crystal; symmetry; case; method; remark; electron affinity [eV]; experimental value
LiInAsCl; R3m; (11-20) surface, 6.3 Å film; revPBE; -; 3.8; -
Cd3S2Se(010) surface; No. 44; d_slab = 6.3 Å; PBEsol; -; 4.2; -
Mg4Se3Te; Cm; (010) surface, 8.6 Å film; LDA; -; 3.6; -
LT-PtTiGe(110) surface; -; d_slab = 8.3 Å; LDA; -; 4.4; -
ZnGeN2; R3m; (11-20) surface, 4.8 Å film; LDA; -; 5.4; -
Mg3SSeTe; P3m1; (11-20) surface, 8.6 Å film; LDA; -; 3.8; -
chalcopyrite MgSiAs2(110) surface; No. 122; d_slab = 10.5 Å; HSE06@PBE; -; 4.0; -
SnGeSSe; Pmc21; sheet, 2 layers; LDA; doubtful; 4.2; -
ZrHfO4(001) surface; No. 113; d_slab = 6.4 Å; HSE06@PBE; -; 1.7; -
PbSrCl4(11-20) surface; No. 166; d_slab = 10.0 Å; PBEsol; -; 2.8; -
Li2HfO3; C2/m; (100) surface, 9.3 Å film; rVV10; -; 1.9; -
monoclinic Ga2O3(001) surface; -; d_slab = 11.3 Å; PBEsol; -; 5.7; Ga2O3 (C2/m): electron affinity = 4 eV (approximate)
ZnCd2S2Se(100) surface; No. 119; d_slab = 6.1 Å; r2SCAN; -; 3.9; -
In5P3As2(100) surface; No. 119; d_slab = 4.3 Å; PBE; -; 3.6; -
InP; -; (110)-oriented slab, thickness: approx. 8 Å; HSE06; -; 3.7; -
Sb2Te3; -; sheet; PBE; -; 4.4; -
MoWSe4; No. 59; two-dimensional (2D) nanosheet, 3 layers thick; HSE06@PBE; -; 3.6; -
Sb2OS2; P4/nmm; sheet, 1 layer; LDA; -; 4.5; -
SrBaCl4(101) surface; No. 123; d_slab = 8.2 Å; PBEsol+D3; -; 1.3; -
stishovite (SiO2); No. 136; (001) face, d_slab = 8.1 Å; revPBE; -; 4.2; SiO2 (amorphous): electron affinity = 0.9 eV (300 K, approximate)
BiSb3Se2Te4; -; neutral v_Se (next to 2 Bi and 4 Sb) in a sheet, cell size N_atoms = 20; HSE06@PBE; -; 4.0; -
GeSiO4(100) surface; No. 31; d_slab = 5.5 Å; PBE0@PBE; -; 4.1; -
Janus SnSSe; No. 156; two-dimensional (2D) nanosheet, 2 layers thick; HSE06@PBE; doubtful; 4.9; -
Sb2S3; -; two-dimensional (2D) nanosheet; r2SCAN; -; 4.7; -